Computed values

* am-Ga2O3, O atom (neighbours Ga at 1.82 Å (which has 4 O), Ga at 1.94 Å (5 O), Ga at 1.98 Å (6 O); 2.28 Å from the defect) at an O vacancy (charge +2; the missing O was bonded to 3 Ga; nearest metals Ga at 2.1 Å, Ga at 2.1 Å, Ga at 2.2 Å, Ga at 3.1 Å and Ga at 3.1 Å): r²SCAN (remark: not checked against measurements; a learned potential made the glass; without the cell's charged background, about 0.2 eV higher per unit of positive charge; with the core hole its sign may differ) O 1s BE shift (initial state only) vs. mean O BE of the defect-free film 0.91 eV, initial-state contribution to the O 1s binding energy shift, referenced to the same atom with no defect present 0.88 eV
* amorphous In-Ga oxide (In:Ga = 1:5), O atom (bonded to 3 Ga; 3.84 Å from the defect) at an O vacancy (charge 0; the missing O was bonded to 1 In and 2 Ga; nearest metals Ga at 1.5 Å, In at 1.8 Å, Ga at 2.3 Å, Ga at 3.2 Å and Ga at 3.4 Å): r²SCAN (remark: not checked against measurements; a learned potential made the glass; with the core hole its sign may differ) O 1s BE shift (initial state only) vs. mean O BE of the defect-free film 0.91 eV, initial-state contribution to the O 1s binding energy shift, referenced to the same atom with no defect present 0.20 eV
* amorphous InGaZnO_x (In/Ga/Zn molar ratio 3/1/1), O atom (bonded to 3 In and 1 Zn; 3.55 Å from the defect) at interstitial H (charge +1; as a hydroxyl; nearest metals Ga at 2.4 Å, Zn at 2.4 Å, Zn at 2.7 Å, In at 3.0 Å and In at 3.2 Å): r²SCAN (remark: not checked against measurements; a learned potential made the glass; without the cell's charged background, about 0.2 eV higher per unit of positive charge; with the core hole its sign may differ) O 1s BE shift (initial state only) vs. mean O BE of the defect-free film 0.10 eV, initial-state contribution to the O 1s binding energy shift, referenced to the same atom with no defect present 0.01 eV
* amorphous InGaZnO_x (In/Ga/Zn molar ratio 1/3/6), O atom (bonded to 1 In, 2 Ga and 1 Zn; 3.85 Å from the defect) at interstitial H (charge -1; as a hydroxyl; nearest metals Zn at 2.4 Å, Ga at 2.4 Å, Ga at 2.6 Å, Ga at 2.8 Å and Zn at 3.1 Å): r²SCAN (remark: not checked against measurements; a learned potential made the glass; metals trap two of the electrons, and in HSE06 such forms are almost never as stable as charge +1; without the cell's charged background, about 0.2 eV higher per unit of positive charge; with the core hole its sign may differ) O 1s BE shift (initial state only) vs. mean O BE of the defect-free film 0.64 eV, initial-state contribution to the O 1s binding energy shift, referenced to the same atom with no defect present -0.27 eV
* amorphous ternary oxide containing gallium and zinc in a mole ratio of 5 to 1, O atom (bonded to 2 Ga and 1 Zn; 2.61 Å from the defect) at two interstitial H from a split H2 (charge 0; as one H on metal and a hydroxyl; the metals nearest to either H are Ga at 1.6 Å, Ga at 2.4 Å, Ga at 2.5 Å, Zn at 2.8 Å and Ga at 3.0 Å): r²SCAN (remark: not checked against measurements; a learned potential made the glass; with the core hole its sign may differ) O 1s BE shift (initial state only) vs. mean O BE of the defect-free film -0.53 eV, initial-state contribution to the O 1s binding energy shift, referenced to the same atom with no defect present -0.63 eV
* amorphous InGaZnO_x (In/Ga/Zn molar ratio 5/1/6), O atom (bonded to 2 In and 1 Zn; 2.71 Å from the defect) at an O vacancy holding one H (charge -1; as H on metal; the missing O was bonded to 2 In and 1 Ga; nearest metals Ga at 1.6 Å, In at 1.7 Å, In at 2.4 Å, Zn at 3.3 Å and Zn at 3.7 Å): r²SCAN (remark: not checked against measurements; a learned potential made the glass; it may ionize in a larger cell; metals trap two of the electrons, and in HSE06 such forms are almost never as stable as charge +1; without the cell's charged background, about 0.2 eV higher per unit of positive charge; with the core hole its sign may differ) O 1s BE shift (initial state only) vs. mean O BE of the defect-free film -0.29 eV, initial-state contribution to the O 1s binding energy shift, referenced to the same atom with no defect present -0.08 eV
* amorphous ternary oxide containing indium and zinc in a mole ratio of 1 to 3, O atom (bonded to 1 In and 3 Zn; 3.03 Å from the defect) at an O vacancy holding one H (charge -1; as H on metal; the missing O was bonded to 1 In and 3 Zn; nearest metals Zn at 1.5 Å, Zn at 1.9 Å, In at 2.2 Å, Zn at 2.7 Å and Zn at 2.9 Å): r²SCAN (remark: not checked against measurements; a learned potential made the glass; it may ionize in a larger cell; metals trap two of the electrons, and in HSE06 such forms are almost never as stable as charge +1; without the cell's charged background, about 0.2 eV higher per unit of positive charge; with the core hole its sign may differ) O 1s BE shift (initial state only) vs. mean O BE of the defect-free film -0.05 eV, initial-state contribution to the O 1s binding energy shift, referenced to the same atom with no defect present -0.30 eV
* amorphous ternary oxide containing indium and zinc in a mole ratio of 1 to 5, O atom (bonded to 2 In and 3 Zn; 3.96 Å from the defect) at an O vacancy (charge +2; the missing O was bonded to 2 In and 2 Zn; nearest metals In at 2.4 Å, In at 2.5 Å, Zn at 2.6 Å, Zn at 2.6 Å and Zn at 3.4 Å): r²SCAN (remark: not checked against measurements; a learned potential made the glass; without the cell's charged background, about 0.2 eV higher per unit of positive charge; with the core hole its sign may differ) O 1s BE shift (initial state only) vs. mean O BE of the defect-free film 0.30 eV, initial-state contribution to the O 1s binding energy shift, referenced to the same atom with no defect present -0.02 eV
* amorphous InGaZnO_x (In/Ga/Zn molar ratio 1/2/1), O atom (bonded to 1 In and 2 Ga; 3.83 Å from the defect) at an O vacancy holding two H (charge +2; as one H on metal and a hydroxyl; the missing O was bonded to 2 Ga and 1 Zn; nearest metals Ga at 1.6 Å, Zn at 2.7 Å, Ga at 2.8 Å, Ga at 2.8 Å and Ga at 3.1 Å): r²SCAN (remark: not checked against measurements; a learned potential made the glass; without the cell's charged background, about 0.2 eV higher per unit of positive charge; with the core hole its sign may differ) O 1s BE shift (initial state only) vs. mean O BE of the defect-free film -0.01 eV, initial-state contribution to the O 1s binding energy shift, referenced to the same atom with no defect present 0.24 eV
* amorphous InGaZnO_x (In/Ga/Zn molar ratio 5/1/3), O atom (bonded to 1 In, 1 Ga and 2 Zn; 3.43 Å from the defect) at interstitial H (charge +1; as a hydroxyl; nearest metals Zn at 2.3 Å, Zn at 2.4 Å, Zn at 2.6 Å, In at 2.8 Å and Zn at 3.0 Å): r²SCAN (remark: not checked against measurements; a learned potential made the glass; without the cell's charged background, about 0.2 eV higher per unit of positive charge; with the core hole its sign may differ) O 1s BE shift (initial state only) vs. mean O BE of the defect-free film 0.20 eV, initial-state contribution to the O 1s binding energy shift, referenced to the same atom with no defect present 0.01 eV
* amorphous ternary oxide containing gallium and zinc in a mole ratio of 1 to 2, O atom (bonded to 1 Ga and 2 Zn; 3.22 Å from the defect) at interstitial H (charge -1; as H on metal; nearest metals Zn at 1.6 Å, Ga at 2.9 Å, Zn at 3.0 Å, Zn at 3.2 Å and Ga at 3.4 Å): r²SCAN (remark: not checked against measurements; a learned potential made the glass; usually not the lowest form at this charge; without the cell's charged background, about 0.2 eV higher per unit of positive charge; with the core hole its sign may differ) O 1s BE shift (initial state only) vs. mean O BE of the defect-free film -0.08 eV, initial-state contribution to the O 1s binding energy shift, referenced to the same atom with no defect present -0.04 eV
* amorphous In-Ga-Zn oxide (In:Ga:Zn = 1:1:4), O atom (bonded to 2 In and 1 Zn; to 2 In and 2 Zn without the defect; 2.67 Å from the defect) at an O vacancy holding two H (charge +2; as one H on metal and a hydroxyl; the missing O was bonded to 1 In, 1 Ga and 2 Zn; nearest metals Ga at 1.9 Å, Zn at 2.0 Å, In at 2.6 Å, Ga at 3.3 Å and Zn at 3.5 Å): r²SCAN (remark: not checked against measurements; a learned potential made the glass; the structure isn't a minimum in HSE06; without the cell's charged background, about 0.2 eV higher per unit of positive charge; with the core hole its sign may differ) O 1s BE shift (initial state only) vs. mean O BE of the defect-free film 0.71 eV, initial-state contribution to the O 1s binding energy shift, referenced to the same atom with no defect present -0.09 eV